[r2SCAN+rVV10] Sn₂₆.₆Ga₄.₆Zn₄.₃O₆₄.₅ glass (remark: a learned potential made the glass): glass-limit thermal conductivity at room temperature from Cahill's formula = 0.98 W/m·K, κ_min (Cahill-Pohl, high-T limit) = 1.1 W/m·K, longitudinal sound velocity v_l = 5.30 km/s, transverse sound velocity v_t = 2.75 km/s
[HSE] amorphous HfAl2O5, interstitial Ag, mean over sites (remark: this method failed its lab check; a learned potential made the glass): Hubbard correlation energy U_eff of the center with charge +2 = 0.57 eV, Hubbard correlation energy U_eff of the center with charge +1 = 3.86 eV, Hubbard correlation energy U_eff of the center with charge 0 = -0.79 eV